We ran DFT-HSE06 on holes in rhombohedral TbNaS2 (#166) and found that its Seebeck coefficient S at T = 900 K and doping concentration 1e+18 cm⁻³ is 773 uV/K, its Seebeck coefficient S at T = 900 K and doping concentration 1e+19 cm⁻³ is 575 uV/K, its Seebeck coefficient S at T = 900 K and doping concentration 1e+20 cm⁻³ is 378 uV/K and its Seebeck coefficient S at T = 900 K and doping concentration 1e+21 cm⁻³ is 189 uV/K.
When tetragonal Mn4CsCl9 (#88) is calculated with DFT-HSE06, the high-frequency relative permittivity is 3.07, the refractive index is 1.75, the birefringence is 0.006, the below-gap reflectance is 0.075 and the electronic polarizability is 33.7 Å³ per formula unit.